Crystal; Space group; System; Functional; Remark; Result
rutile GeO2; P42/mnm, no. 136; substitutional silver impurity at the germanium site, overall spin moment 0 μB when the defect charge is +1, 1 μB when it is 0, metastable arrangement when it is +1; HISS; "from an extrapolated curve; such barriers missed their lab check, and real ones can be far lower"; Eb,n (classical, CC diagram, q = +1 before capture) 1.82 eV
the gas-phase oxygen transfer RhH(CO)3 + N2O → RhH(O)(CO)3 + N2; -; -; transition-state theory with Eckart tunneling on PBE0-D3(BJ)//ωB97X-D3(BJ); "the same calculation in ωB97M-V missed its lab check on rates; part of the path wasn't followed, so the barrier may be higher; a far lower saddle may exist"; "log₁₀ of the second-order rate constant (cm³ molecule⁻¹ s⁻¹) in the infinite-pressure limit at 100 °C -42.5; log₁₀ of the second-order rate constant (cm³ molecule⁻¹ s⁻¹) in the infinite-pressure limit at 200 °C -36.1; log₁₀ of the second-order rate constant (cm³ molecule⁻¹ s⁻¹) in the infinite-pressure limit at 300 °C -32.0; log₁₀ of the second-order rate constant (cm³ molecule⁻¹ s⁻¹) in the infinite-pressure limit at 400 °C -29.0"
fluorine-terminated m-HfO2(-111) with a F surface density of 18.3 nm⁻²; -; "reaction Hf* + 4 F* + HCl(g) → Hf vacancy + HfF3Cl(g) + HF(g) at a top Hf atom (originally bonded to 6 F; already out on the surface, 6.3 Å from its lattice site), restructured surface, 1.31 nm² supercell"; RPBE//r2SCAN+rVV10; "r2SCAN+rVV10 missed its lab check on which materials etch; the surface has many rebuilt forms, and lower ones may exist; the surface is metastable, as it has a lower form"; energy change of the overall reaction per etched atom 1.11 eV
vapor-phase ligand metathesis of Rh(CH2CHCH2)(CO)2 with SiCl(CH3)3 giving RhCl(CO)2 and Si(CH2CHCH2)(CH3)3; -; -; PW6B95-D3(BJ)//ωB97X-D3(BJ); not checked against measurements; H(TS) − ΣH(isolated starting reactants) at 298 K for step 2 of 2 on the singlet path 111.4 kJ mol⁻¹
Si(SiH3)F2-H + CH3COOOH + HF reaction in water oxidizing the Si-H bond (silicon cluster model); -; +3 explicit H2O, [preassociated etchant] = 1 M, stepwise oxidation; PBE0-D3(BJ)/SMD//B3LYP-D4; this method missed its lab check; "relative Gibbs energy of the pre-reactive complex (25 °C, separated reactants as zero) 23.9 kJ mol⁻¹; G_rel of the intermediate (adduct, 25 °C, separated reactants as reference) 33.7 kJ mol⁻¹; Gibbs free energy of TS2 (H–O formation, Si–H and O–O cleavage, H transfer) relative to the separated reactants at 25 °C 58.4 kJ mol⁻¹; Gibbs free energy change from the separated reactants to the product complex at 25 °C -439.5 kJ mol⁻¹"
H2O(aq) + In(OH)2(NHInCl2(H2O))(H2O)(aq) → In(OH)2(NH2)(H2O)(aq) + InCl2(OH)(H2O)(aq); -; 1 molar in pure water, molecules treated as undissociated, explicit solvent omitted; ωB97M-V/C-PCM//B3LYP-D4; checked against only a few measurements; ΔG at 25 °C 12.4 kJ mol⁻¹
a-InGaZnO4; -; reaction Zn-O + H2S → Zn-SH + H-O of one molecule with one Zn-O bond, one representative 1.92 Å Zn–O bond, attacked Zn bonded to 4 O, leaving O bonded to 1 Ga, 1 Zn and 1 In at 110° and 113° to the bond; r2SCAN on r2SCAN+rVV10 geometries; "the same calculation in r2SCAN+rVV10 missed its lab check on reaction energies; a learned potential made the glass; other bonds change too; the search is unsure in glasses with a metal"; E(product) − E(empty glass) − E(free molecule) 1.37 eV
Rh(111) surface step CH3CH2OH(a) → CH3CH2O(a) + H(a) (1.9 MeCp/nm² preadsorbed); -; 1.57 nm² of surface per periodic cell; optB88-vdW//rev-vdW-DF2; the same calculation in rev-vdW-DF2 missed its lab check on clean surfaces' barriers; "activation energy from the adsorbed reactant 0.64 eV; reverse activation barrier from the separately adsorbed products 0.75 eV"
amorphous SiO2 of ordinary density, built by bond switching; -; reaction Si-O + HBr → Si-Br + H-O of one molecule with one Si-O bond, at one 1.62 Å bond picked for a low transition state, with the attacked Si bonded to 4 O, and the leaving O to 2 Si at an angle of 122° to the bond; r2SCAN+rVV10; "the glass is a bond-switching model; rough, as the saddle's unstable mode wasn't resolved; the attacked bond doesn't fully break"; ΔE_ZPE at the TS (vs. free gas + empty glass) 0.03 eV
RuCl4* → RuCl3* + Cl* on H-precovered, Al-terminated RuAl(100) (16.7 H/nm²); -; 1.07 nm² of surface per periodic cell; optB88-vdW//rev-vdW-DF2; "the same calculation in rev-vdW-DF2 missed its lab check on clean surfaces' barriers; the layer rearranges into a higher form than its reference, and a lower one may exist"; ΔΔE_TS (covered − clean, each vs. gas phase) 0.11 eV
a-GaZnO (Ga:Zn = 1:5); -; O atom (bonded to 4 Zn at 1.90 to 1.99 Å), pristine, quenched model 7; HSE06 on r2SCAN geometries; "such values missed their lab check; a learned potential made the glass"; ¹⁷O quadrupole coupling constant (C_Q) 2.44 MHz
hexafluoroacetylacetone (enol) adsorbed on Si(110), with one H on each top Si atom; -; coverage 0.80 per nm², reacted: C5H3O2F6 (with H from the surface, on Si); r2SCAN+rVV10; "not checked against measurements; other products may be lower"; reactive adsorption energy relative to the gas-phase molecule (negative = exothermic) -1.51 eV
4H-SiC; -; defect pair of silicon on the carbon site and silicon on the carbon site, most stable geometry for each charge state; DD-r2SCAN; not checked against measurements; "min eig(Pij), elastic dipole tensor, q = +2, EF − E_VBM = 0 (positive for expansion) 16.8 eV; intermediate principal value of the elastic dipole tensor (positive = expansive) for charge state +2, Fermi level at the VBM 46.9 eV; elastic dipole tensor, max. principal value (q = +2, EF at VBM, > 0 for expansion) 53.9 eV"
monoclinic HfO2; P21/c; Nb on Hf's site next to a vacancy of O, charge -1, spin 1, on the O site with 4 Hf at a mean 2.20 Å, about C1 symmetry, nucleus: Nb with 6 O at 2.12 to 2.26 Å, part of the defect and with the most spin; r2SCAN on HSE06 geometries; "transition-metal guests' couplings missed their lab check; much of the isotropic part may be the PAW potential's error; the PAW potential put a test molecule's isotropic part far off; the orbital term is left out, and may be large; in a test radical the isotropic part was over 25% off the all-electron value"; A_iso(⁹³Nb) -160 MHz
Bi3SbTe6; R-3m, no. 166; interstitial chromium atom, chemically ordered alloy; r2SCAN+rVV10 with HSE06 band edges; "a lower state may be missing; a further charge may be stable; a charge may not be stable; this method missed its lab check"; q_max (stable charge states) 3 e
amorphous 1:4:1 indium-gallium-zinc oxide; -; "O atom (bonded to 1 In, 1 Ga and 1 Zn; 3.74 Å from the defect) at an O vacancy with one H 2.6 Å away (charge -1; as H on metal; the missing O was bonded to 1 In and 2 Ga; the metals nearest to the vacant site are Ga at 1.4 Å, In at 1.9 Å, Ga at 2.1 Å, Zn at 3.1 Å and Ga at 3.4 Å)"; r2SCAN; "such values missed their lab check; a learned potential made the glass; metals trap two of the electrons, and in HSE06 such forms are almost never as stable as charge +1"; "¹⁷O quadrupole coupling constant (C_Q) 5.55 MHz; quadrupolar asymmetry 0.51"